Q: What does HSE06 give for As at the Ga site near the cation-terminated In0.5Ga0.5As(001) interface with Al2O3 on top (3.1 Å into the In0.5Ga0.5As from interface 1, the upper cation-terminated (001) face of In0.5Ga0.5As against Al2O3, at a site bonded to 4 As) (remark: one site in one model; the defect moves or rebonds away from this site; this method missed its lab check)?
A: The effective correlation energy U (charge +1) is 0.20 eV.

Task: estimate the r2SCAN result for a near-interface oxygen interstitial in SiO2/4H-SiC(11-20) (1.7 Å into the amorphous SiO2 from interface 1, bonded to 1 O + 1 Si at charge 0, bonded to 2 Si at charge -2) (remark: one site in one model; its rebonding leaves an atom further out short of a bond; its depth differs with its charge; the same calculation in HSE06 missed its lab check).
Answer: effective correlation energy U (charge -1) 1.52 eV

Task: estimate the r2SCAN result for gallium vacancy in the vicinity of the interface between a pseudomorphic Al0.5Ga0.5N layer and GaN(0001) (3.5 Å into the Al0.5Ga0.5N from interface 2, the N face, (000-1), of GaN against Al0.5Ga0.5N, at a site bonded to 4 N) (remark: one site in one model; the defect moves or rebonds away from this site; the same calculation in HSE06 missed its lab check).
Answer: effective correlation energy U (charge +3) 0.88 eV

Q: What does HISS give for interstitial In near the amorphous-SiO2-on-amorphous-InGaZnO4 interface (model 2) (3.7 Å into the amorphous SiO2 from interface 2, bonded to 4 O at charge +3, bonded to 1 O at charge +1) (remark: one site in one model; includes a wider rearrangement of the stack; not converged with the cell's size; an unsure charge correction; the same calculation in HSE06 missed its lab check)?
A: The effective correlation energy U (charge +2) is -0.91 eV.

Q: What does TASK give for a gallium vacancy near the interface of SiO2 with the two polar faces of Al0.25Ga0.75N (1.2 Å into the Al0.25Ga0.75N from interface 2, the N face, (000-1), of Al0.25Ga0.75N against SiO2, at a site bonded to 4 N) (remark: one site in one model; the defect moves or rebonds away from this site; not converged with the cell's size; an unsure charge correction; the same calculation in HSE06 missed its lab check)?
A: The effective correlation energy U (charge -2) is 0.33 eV.

Task: estimate the HISS result for interstitial B near the interface of amorphous Al2O3 on amorphous InGa3Zn2O8 (1.4 Å into the amorphous InGa3Zn2O8 from interface 2, bonded to 4 O at charge +3, bonded to 1 Ga + 2 O at charge +1) (remark: one site in one model; includes a wider rearrangement of the stack; the defect moves or rebonds away from this site; not converged with the cell's size; an unsure charge correction; its depth differs with its charge; the same calculation in HSE06 missed its lab check).
Answer: effective correlation energy U (charge +2) -4.22 eV

Q: What does TASK give for a C vacancy near the interface of Al2O3 on 4H-SiC(0001) (4.0 Å into the 4H-SiC from interface 1, the Si face, (0001), of 4H-SiC against Al2O3, at a site bonded to 4 Si) (remark: one site in one model; the same calculation in HSE06 missed its lab check)?
A: The effective correlation energy U (charge +1) is 0.05 eV, the effective correlation energy U (charge 0) is 1.25 eV and the effective correlation energy U (charge -1) is -0.16 eV.

Task: estimate the HSE06 result for a single Ge vacancy in the near-interface region of HfO2 on (001)-oriented Ge (3.2 Å into the Ge from interface 1, the upper (001) face of Ge against HfO2, at a site bonded to 4 Ge) (remark: one site in one model; includes a wider rearrangement of the stack; not converged with the cell's size; an unsure charge correction; this method missed its lab check).
Answer: effective correlation energy U (charge 0) -0.60 eV

Task: estimate the HSE06 result for phosphorus vacancy in the vicinity of the interface between a pseudomorphic In0.5Ga0.5P layer and GaAs(001) (3.5 Å into the In0.5Ga0.5P from interface 1, at a site bonded to 2 Ga + 2 In) (remark: one site in one model; includes a wider rearrangement of the stack; not converged with the cell's size; this method missed its lab check).
Answer: effective correlation energy U (charge -2) -0.05 eV

Q: What does HSE06 give for the Ga_Si substitutional defect near the Si3N4/GaN interface, polar-face model (5.0 Å into the amorphous Si3N4 from interface 2, the N face, (000-1), of GaN against Si3N4, at a site bonded to 4 N) (remark: one site in one model; involves a charge at which the stack's own anions bond to each other; this method missed its lab check)?
A: The effective correlation energy U (charge 0) is 0.18 eV.

Task: estimate the HISS result for interstitial F atom in the vicinity of the a-Al2O3/a-InGaZnO4 interface (0.2 Å into the amorphous Al2O3 from interface 1, bonded to 2 Al at charge +1, bonded to 3 Al at charge -1) (remark: one site in one model; includes a wider rearrangement of the stack; involves a charge at which the stack's own anions bond to each other; the defect moves or rebonds away from this site; the same calculation in HSE06 missed its lab check).
Answer: effective correlation energy U (charge 0) -1.23 eV

Task: estimate the HSE06 result for an O vacancy near the interface of amorphous ZrO2 on amorphous SiO2 (2.0 Å into the amorphous ZrO2 from interface 2, at a site bonded to 3 Zr) (remark: one site in one model; not converged with the cell's size; a lower structure may be missing; this method missed its lab check).
Answer: effective correlation energy U (charge +1) -0.47 eV